Task: estimate the r²SCAN result for Cs3Bi4 (Immm).
Answer: ρ_calc 5.66 g/cm3, energy above the convex hull of competing phases 23 meV/atom, cohesive energy per atom 2.03 eV atom⁻¹ and total density of states (TDOS) at E_F 0.36 per eV per atom

Task: estimate the r2SCAN+rVV10 result for barium zirconate (BaZrO₃) (No. 74).
Answer: ρ_calc 6.23 g/cm3, energy above the convex hull of competing phases -54 meV/atom and cohesive energy per atom 7.02 eV atom⁻¹
In the lab, BaZrO3 (Pm-3m) shows a density of 6.26 g/cm³ (pycnometry).

Q: What does r²SCAN give for KIrSe₂ (No. 166)?
A: The ρ_calc is 7.06 g/cm3, the energy above the convex hull of competing phases is -12 meV/atom and the cohesive energy per atom is 4.03 eV atom⁻¹.

Task: estimate the r2SCAN+rVV10 result for KTlGeSe₃ (No. 12).
Answer: ρ_calc 5.10 g/cm3, energy above the convex hull of competing phases 0 meV/atom and cohesive energy per atom 3.30 eV atom⁻¹

Q: What does r2SCAN+U give for RbGdW₂O₈ (No. 15)?
A: The ρ_calc is 7.51 g/cm3 and the energy above the convex hull of competing phases is -42 meV/atom.

Task: estimate the r2SCAN+rVV10 result for CuMg2AlSe4 (I-42m).
Answer: ρ_calc 4.00 g/cm3, energy above the convex hull of competing phases 26 meV/atom and cohesive energy per atom 3.86 eV atom⁻¹

Q: What does r²SCAN give for BaCuTe₂ (No. 129)?
A: The ρ_calc is 6.09 g/cm3, the energy above the convex hull of competing phases is 28 meV/atom, the cohesive energy per atom is 3.70 eV atom⁻¹ and the total density of states (TDOS) at E_F is 0.19 per eV per atom.

Q: What does r2SCAN+rVV10 give for Ca₃PbS₄ (No. 47)?
A: The ρ_calc is 3.97 g/cm3, the energy above the convex hull of competing phases is 18 meV/atom and the cohesive energy per atom is 4.76 eV atom⁻¹.

Q: What does r²SCAN give for Hf₂NbC₃ (No. 71)?
A: The ρ_calc is 11.18 g/cm3, the energy above the convex hull of competing phases is 2 meV/atom, the cohesive energy per atom is 7.95 eV atom⁻¹ and the total density of states (TDOS) at E_F is 0.25 per eV per atom.

Q: What does r2SCAN+rVV10 give for ordered NaAlTe₁.₅S₀.₅ (No. 1)?
A: The ρ_calc is 3.69 g/cm3, the energy above the convex hull of competing phases is 27 meV/atom and the cohesive energy per atom is 3.47 eV atom⁻¹.

Q: What does r2SCAN+rVV10 give for Sc₃Co₂Ge₃ (No. 63)?
A: The ρ_calc is 5.99 g/cm3, the energy above the convex hull of competing phases is 14 meV/atom, the cohesive energy per atom is 5.10 eV atom⁻¹ and the total density of states (TDOS) at E_F is 0.36 per eV per atom.

Task: estimate the r2SCAN+rVV10 result for BaLaSmCuO₅ (No. 65).
Answer: ρ_calc 7.25 g/cm3 and energy above the convex hull of competing phases 3 meV/atom

Task: estimate the r²SCAN result for ordered Sr₀.₇₅Ca₀.₂₅O (No. 139).
Answer: ρ_calc 4.66 g/cm3, energy above the convex hull of competing phases 28 meV/atom and cohesive energy per atom 5.35 eV atom⁻¹

Task: estimate the HSE result for NdBiO₂Cl₂ (No. 99).
Answer: ρ_calc 6.78 g/cm3 and energy above the convex hull of competing phases 3 meV/atom

Q: What does r²SCAN give for H10B2N2 (Pc)?
A: The ρ_calc is 0.94 g/cm3, the energy above the convex hull of competing phases is 54 meV/atom and the cohesive energy per atom is 3.58 eV atom⁻¹.

Q: What does r²SCAN give for Sc₃Mg₄Al (No. 229)?
A: The ρ_calc is 2.42 g/cm3, the energy above the convex hull of competing phases is 156 meV/atom, the cohesive energy per atom is 2.83 eV atom⁻¹ and the total density of states (TDOS) at E_F is 0.98 per eV per atom.

Q: What does r2SCAN+rVV10 give for Sc₃Co₂In₄ (No. 174)?
A: The ρ_calc is 6.96 g/cm3, the energy above the convex hull of competing phases is 10 meV/atom, the cohesive energy per atom is 4.10 eV atom⁻¹ and the total density of states (TDOS) at E_F is 0.42 per eV per atom.

Q: What does r²SCAN give for SrCuScTe₃ (No. 63)?
A: The ρ_calc is 5.71 g/cm3, the energy above the convex hull of competing phases is -3 meV/atom and the cohesive energy per atom is 4.06 eV atom⁻¹.

Q: What does r²SCAN give for V₅SiC₂ (No. 71)?
A: The ρ_calc is 5.75 g/cm3, the energy above the convex hull of competing phases is 93 meV/atom, the cohesive energy per atom is 5.94 eV atom⁻¹ and the total density of states (TDOS) at E_F is 0.55 per eV per atom.

Q: What does r2SCAN+rVV10 give for ordered Mg₀.₁₂₅Zn₀.₈₇₅Te (No. 216)?
A: The ρ_calc is 5.42 g/cm3, the energy above the convex hull of competing phases is 11 meV/atom and the cohesive energy per atom is 2.69 eV atom⁻¹.

Q: What does r2SCAN+rVV10 give for Mg₃Ga₂Se₆ (No. 146)?
A: The ρ_calc is 3.98 g/cm3, the energy above the convex hull of competing phases is 55 meV/atom and the cohesive energy per atom is 3.59 eV atom⁻¹.

Q: What does r²SCAN give for Ca₃InN (No. 221)?
A: The ρ_calc is 3.46 g/cm3, the energy above the convex hull of competing phases is 52 meV/atom, the cohesive energy per atom is 3.46 eV atom⁻¹ and the total density of states (TDOS) at E_F is 0.59 per eV per atom.

Task: estimate the r²SCAN result for PrGaC (C2/m).
Answer: ρ_calc 6.27 g/cm3, energy above the convex hull of competing phases -5 meV/atom and total density of states (TDOS) at E_F 0.16 per eV per atom

Q: What does r²SCAN give for VZn (No. 123)?
A: The ρ_calc is 6.97 g/cm3, the energy above the convex hull of competing phases is -55 meV/atom, the cohesive energy per atom is 3.20 eV atom⁻¹ and the total density of states (TDOS) at E_F is 0.49 per eV per atom.

Task: estimate the r2SCAN+rVV10 result for K₂NaAlAs₂ (No. 72).
Answer: ρ_calc 2.90 g/cm3, energy above the convex hull of competing phases -66 meV/atom and cohesive energy per atom 2.88 eV atom⁻¹
In the lab, it shows a density of 2.85 g/cm³ (orthorhombic, X-ray density).

Task: estimate the r2SCAN+rVV10 result for MgPt₇ (No. 225).
Answer: ρ_calc 19.18 g/cm3, energy above the convex hull of competing phases -18 meV/atom, cohesive energy per atom 5.92 eV atom⁻¹ and total density of states (TDOS) at E_F 1.12 per eV per atom

Q: What does r²SCAN give for beta-lead tellurite?
A: The ρ_calc is 7.37 g/cm3, the energy above the convex hull of competing phases is -10 meV/atom and the cohesive energy per atom is 3.94 eV atom⁻¹.
As measured, PbTeO3 (plumbotellurite, α, orthorhombic) has a density of 7.2 g/cm³.

Task: estimate the r2SCAN+rVV10 result for ordered MgTe₀.₂Se₀.₈ (No. 119).
Answer: ρ_calc 3.43 g/cm3, energy above the convex hull of competing phases 30 meV/atom and cohesive energy per atom 3.59 eV atom⁻¹

Q: What does r2SCAN+rVV10 give for ordered InSb₀.₂₅P₀.₇₅ (No. 215)?
A: The ρ_calc is 5.07 g/cm3, the energy above the convex hull of competing phases is 43 meV/atom and the cohesive energy per atom is 3.27 eV atom⁻¹.

Task: estimate the r²SCAN result for Ra₈Bi₁₀O₂₇ (No. 148).
Answer: ρ_calc 9.34 g/cm3, energy above the convex hull of competing phases 71 meV/atom, cohesive energy per atom 4.27 eV atom⁻¹ and total density of states (TDOS) at E_F 0.10 per eV per atom

Q: What does r²SCAN give for ZnIn₂SnP₄ (No. 121)?
A: The ρ_calc is 4.62 g/cm3, the energy above the convex hull of competing phases is 7 meV/atom and the cohesive energy per atom is 3.20 eV atom⁻¹.

Task: estimate the r2SCAN+rVV10 result for Sb2SeBr (R-3m).
Answer: ρ_calc 5.35 g/cm3, energy above the convex hull of competing phases 53 meV/atom and cohesive energy per atom 2.76 eV atom⁻¹